Calculated properties

Task: estimate the harmonic transition-state theory on rev-vdW-DF2 result for Hf(CH3O)(CH3)(ads) → Hf(CH3O)(ads) + CH3(ads) on HfSi(210) (Si termination, cell axes b < c < a) (remark: this method missed its lab check on barriers).
Answer: log10 of the forward rate coefficient in s⁻¹ at 200 °C -3.1, log10 of the forward rate coefficient in s⁻¹ at 300 °C -0.3, log10 of the forward rate coefficient in s⁻¹ at 400 °C 1.6 and base-10 logarithm of the per-site reverse rate constant in s⁻¹ at 300 °C and unit coverages 9.8

Q: What does HSE give for C on Ge's site next to N on Ge's site in diamond-cubic Ge in Fd-3m (at the measured lattice, charge 0, spin 1/2, about C3v symmetry, nucleus: Ge with 4 Ge at 2.45 Å, 7.51 Å from the atom with the most spin, mean of 3 alike)?
A: The net spin within the atom's Voronoi cell is 0.006 electrons and the p-projected spin magnetization within the atom's PAW sphere is 0.003 electrons.